Crystal & Space group & Method & Bulk modulus [GPa] \\
\hline
In5AlN4AsP & Cm & PET-MAD-S 1.6 (machine-learned potential) & 105 \\
Nb1 O4 V1 & I41md & MACE-MPA-0 (machine-learned potential) & 196 \\